polar o-Hf0.25Zr0.75O2 with 3.12% of the cations replaced by Ge, unstressed, a single quasi-random Zr24Hf7GeO64 supercell, uniform P reversal in which polar and spacer layers trade places by DFT (LDA) (remark: not checked against measurements) -> energy of the polarization-reversed state with respect to the starting state, for a fixed dopant arrangement 0.5 meV per formula unit, ferroelectric polarization Ps along c, half of the total reversal 2P_s 52.6 μC cm⁻²
rutile GeO2 [P42/mnm], Ag substituting for Ge, total spin moment of 2 μB in the -1 charge state and 1 μB in the -2 charge state by HISS + one-dimensional multiphonon theory with HSE06 coupling (remark: the carrier changes its orbital on the way; from an extrapolated curve; such values missed their lab check badly, and real capture can be far faster) -> electron capture cross-section σn at 300 K via direct multiphonon emission, defect charge q = -1 before capture 7.1e-17 cm²
fluorinated anatase TiO2(101), with 10.3 F per nm², top Ti atom (originally bonded to 4 O and 2 F) carrying 1 H (the surface has 1 F fewer), 1.16 nm² cell by r2SCAN+rVV10 (remark: a state may be metastable) -> Bader charge of the Ti atom 2.35 e, outward shift of the Ti atom -0.08 Å, shortest bond distance from the Ti atom to the surface 1.94 Å, residual coordination number of the Ti atom to the surface 4
Sc–O cleavage reaction Sc(OH)2(H2O)–OSi(OH)3 + H2O2 in water (scandium silicate cluster model, O–O bond unbroken), 3 additional explicit water molecules, 1 M etchant, pathway in which the metal first binds the incoming group by LC-ωPBE-D3(BJ)/SMD//B3LYP-D4 (remark: this method missed its lab check; the change with temperature is unreliable; the metal has fewer neighbors than in many solids, so may react far more easily than its film; the metal may hold too few waters; ωB97M-V's barriers on metals are below measured ones; forms with a further bridge, which can be much lower, were left out) -> log10 of the reaction rate per bond in 1/s from the Eyring equation at 80 °C with 1 M etchant 5.7
Si32C16O48H32 model of organosilicate glass (SiCOH) in which one bridge in four is CH2, reaction Si-C + HBr → Si-Br + H-C of one molecule with one Si-C bond, after the molecule has cleaved one typical 1.85 Å bond between the attacked Si center with 2 O and 2 C ligands and a leaving C connected to 2 H and 2 Si at 110, 110 and 111 degrees to that bond by r2SCAN+rVV10 (remark: the glass is a bond-switching model) -> distance of the departing carbon atom from the attacked silicon atom 3.68 Å, distance of the molecule's bromine atom from the attacked silicon atom 2.22 Å, r(Br_mol···H_transferred) 2.54 Å, distance between the leaving-group carbon and the transferring hydrogen 1.08 Å
ferroelectric Pca2_1 ZrO2(001) film sandwiched between W(110) electrodes under short-circuit conditions, 8 cation planes thick, bcc W strained to fit the film, abrupt single-domain model, polarization counted from cubic fluorite, with 1 O removed for each outermost cation at its top interface, polarized toward the top interface by PBEsol on r2SCAN+rVV10 geometries (remark: the same calculation in HSE06 missed its lab check) -> Schottky barrier for electrons ΦBn (P away from the contact) 1.16 eV, electron Schottky barrier height with polarization pointing toward the interface 0.40 eV, hole barrier Φh at the interface with negative bound polarization charge 2.70 eV, p-type Schottky barrier with polarisation pointing towards the interface 3.46 eV
H-passivated GaN(000-1), neutral Sc atom on Ga's site, θ(H) = 3/4, in-plane cell area 1.05 nm² by rev-vdW-DF2//r2SCAN+rVV10 (remark: r2SCAN+rVV10 missed its lab check) -> 6th-to-2nd-layer segregation energy, negative when segregation is favoured 0.01 eV, segregation energy from the sixth to the fourth atomic layer, negative if favourable -0.06 eV
amorphous oxide of In and Ga in the atomic ratio 1:1, In atom (bonded to 5 O at 2.04 to 2.42 Å), non-defective cell, melt-quench realization 5 by HSE06 on r2SCAN geometries (remark: such values missed their lab check, which had only other elements; a learned potential made the glass) -> quadrupole coupling constant C_Q of ¹¹⁵In -378 MHz
(0001)-oriented wurtzite Al0.67Sc0.33N between shorted (111)-oriented nickel electrodes, MFM stack with abrupt interfaces, single-domain FE of 8 cation layers, lower-fraction cation in ordered zigzag chains, FCC nickel strained to the FE lattice by PBEsol on r2SCAN+rVV10 geometries (remark: not checked against measurements) -> out-of-plane E-field in the film (negative if depolarizing) 0.6 MV/cm
Ru(0001), with a quarter layer of O in hcp hollows (2×2), band of the symmetric Ru-O stretch of O bonded to Hf and two Ru (one mode per cell) at the reacting site after the step HfCl4 → HfCl3* + Cl*, 1.0 nm² cell by DFT-PBEsol (remark: such values missed their lab check in r2SCAN+rVV10; the product may have lower forms) -> band position (harmonic approximation) 393 cm⁻¹
polar orthorhombic HfO2 [Pca21], W substituting for Hf, charge +1, spin 1/2, about C1 symmetry, nucleus: Hf with 7 O at 2.02 to 2.24 Å, 3.39 Å from the atom with the most spin by hybrid DFT (HSE06) (remark: hardly checked against measurements for such a metal; the electron may be partly the host's own; the isotropic part lacks core polarization) -> isotropic hyperfine coupling constant of ¹⁷⁷Hf 13.0 MHz, ¹⁷⁷Hf anisotropic hyperfine parameter b (A∥ = a + 2b) 0.62 MHz
non-polar orthorhombic (Pbcn) Hf0.5Zr0.5O2 with Se on 6.25% of the anion sites, fully relaxed Hf16Zr16O60Se4 supercell, one special quasi-random structure by r2SCAN+rVV10 -> effective coordination number of hafnium 5.5, mean bond length of hafnium atoms 2.090 Å, effective coordination number of zirconium 5.4, mean bond length of zirconium atoms 2.110 Å, effective coordination number of oxygen 2.9, mean bond length of oxygen atoms 2.098 Å
β-Ga2O3 [C2/m], Tc on Ga's site, charge +3, spin 1/2, on the Ga site with 4 O at a mean 1.84 Å, about Cs symmetry, nucleus: Ga with 6 O at 1.90 to 2.23 Å, 3.55 Å from the atom with the most spin, mean of 2 alike by r2SCAN on HSE06 geometries (remark: the isotropic part lacks core polarization; in a test radical the isotropic part was over 25% off the all-electron value) -> isotropic hf interaction constant a of ⁶⁹Ga 31.0 MHz, anisotropic part (A∥ − a_iso)/2 of the ⁶⁹Ga hyperfine interaction 2.42 MHz
rearranged form of bare C54-TiSi2(001), after adsorbing 3.8 Br per nm², reaction Br(g) → Br(surface), 1.57 nm² cell by RPBE//r2SCAN+rVV10 (remark: not checked against measurements; a rebuilt layer, which a real surface needn't reach) -> mean energy change of the reaction on going from zero to this coverage -3.03 eV
polar orthorhombic (Pca21) Hf0.5Zr0.5O2 with Ge on 6.25% of the cation sites and Ce on 6.25% of the cation sites, stress-free, one quasi-random Hf14Zr14Ge2Ce2O64 cell, uniform polarization reversal with oxygen crossing the cation planes, through Pbcm by DFT (r2SCAN) (remark: not checked against measurements) -> polarization reversal barrier 162.1 meV per formula unit, energy of the polarization-reversed state with respect to the starting state, for a fixed dopant arrangement -5.9 meV per formula unit, ferroelectric polarization Ps along c, half of the total reversal 2P_s 79.1 μC cm⁻²
(101) surface of α-cristobalite SiO2 with a single-silanol density of 4.9 nm⁻², O atom (in C6H15O6Si; bonded to H and O; accepting an H bond from O, donating an H bond to O) of the adsorbed product of the step O-Si(OEt)3* + O3 → O-Si(OEt)2(OCHMe-OOOH)* (earlier: Si(OEt)4 binds at O-H and loses OEt as EtOH), θ = 0.61 nm⁻² by HSE06 ΔSCF on r2SCAN+rVV10 geometries (remark: not checked against measurements; the product may have lower forms; less sure, as electrons probably drifted into a level that the hole pulls down) -> O 1s BE shift (reference: O attached to O in O3 vapor) -1.49 eV
gaseous SeHCl, name: chlorohydridoselenium by binary-encounter-Bethe (BEB) theory on Hartree-Fock orbitals with an ωB97M-V threshold (remark: this method missed its lab check) -> total electron ionization (EI) cross-section maximum 7.69 Å²
wurtzite AlN [P63mc], Ru on Al's site, charge -1, spin 1, about C3v symmetry, nucleus: Al with 4 N at 1.85 to 1.92 Å, 2.92 Å from the atom with the most spin, mean of 3 alike by PBEsol on HSE06 geometries (remark: the ground state is unsure; the sign means little, as η is near 1) -> ²⁷Al quadrupolar coupling constant -1.98 MHz
β-Si3N4, C–C defect pair (C(Si)–C(N)), most stable configuration of each charge state by hybrid DFT (HSE06) (remark: the supercell may bias an open shell's anisotropy; not checked against measurements) -> rate of change of formation energy with (001) in-plane biaxial tensile strain at charge 0 116 meV/%, lowest slope of formation energy vs. tensile strain among defect orientations, uniaxial stress along [100], charge 0 11 meV/%, strain derivative of the defect formation energy for uniaxial stress along [100] (tensile strain positive), charge state 0, maximum over defect orientations 51 meV/%
amorphous Ga-Zn oxide (Ga:Zn = 2:1), O atom (neighbours Ga at 1.84 Å (which has 4 O), Zn at 1.92 Å (5 O), Zn at 2.02 Å (4 O), Zn at 2.18 Å (4 O)), defect-free, quenched sample 6 by HSE06 ΔSCF on r2SCAN geometries (remark: not checked against measurements; a learned potential made the glass) -> oxygen 1s core-level binding energy minus its mean value in the film without defects -0.31 eV
vacuum-separated ZrO2 (001) slab containing 6 cation layers and constructed from the monoclinic structure (space group P21/c), (2×1) slab cell, clean, 1 Nb-for-Zr and 1 N-for-O substitutions per 54 Å² surface unit cell, dopants in the surface cation plane by r2SCAN+rVV10 (remark: not checked against measurements; the k-mesh can miss a band edge) -> depth of the valence band maximum below the vacuum level of the face near the dopants 7.55 eV, ionization potential on the side away from the dopants 7.84 eV, electron affinity of the surface near the dopants 3.67 eV, electron affinity (EA) at the face farther from the dopants 3.96 eV, computed band-gap energy (counting any surface states) 3.9 eV
a-InGaZnO (In:Ga:Zn = 1:3:6), Ga atom (bonded to 4 O and 1 H; to 4 O without the defect; 1.90 Å from the defect) at an O vacancy with one H 4.0 Å away (charge -1; as H on metal; the missing O was bonded to 2 Ga and 2 Zn; the metals nearest to the vacant site are Ga at 1.3 Å, Zn at 1.8 Å, Zn at 2.0 Å, Zn at 3.1 Å and Ga at 3.6 Å) by DFT (r2SCAN) (remark: not checked against measurements; a learned potential made the glass; metals trap two of the electrons, and in HSE06 such forms are almost never as stable as charge +1; includes a lasting rearrangement of the glass; without the cell's charged background, about 0.2 eV higher per unit of positive charge; with the core hole its sign may differ) -> Ga 1s BE shift (initial state only) vs. mean Ga BE of the defect-free film -0.34 eV, Ga 1s binding energy shift in the initial-state approximation, relative to the same atom without the defect -0.05 eV
RuCl(CO)3···SiCl4 product complex formed by gas-phase abstraction from RuCl2(CO)3 by SiCl3, 2S+1 = 2 by ωB97X-D3(BJ) -> ruthenium–chlorine distance for the bond that the reaction cleaves 2.75 Å, Mayer bond index of the Ru-Cl bond that the reaction cleaves 0.26, Si-Cl bond distance (bond that forms during the reaction) 2.03 Å, Mayer bond index of the Si-Cl bond that the reaction creates 1.15
amorphous In-Zn oxide (In:Zn = 2:1), H atom (of a hydroxyl; nearest O at 0.967 and 2.71 Å; its O has Zn at 2.02 Å (which has 4 O), Zn at 2.09 Å (4 O), In at 2.33 Å (6 O)) at interstitial H (charge +1; as a hydroxyl; nearest metals Zn at 2.4 Å, Zn at 2.5 Å, Zn at 2.5 Å, In at 2.8 Å and Zn at 2.9 Å) by HSE06 on r2SCAN geometries (remark: such values missed their lab check, which had only other elements; a learned potential made the glass) -> C_Q(²H) 0.305 MHz, EFG tensor asymmetry 0.01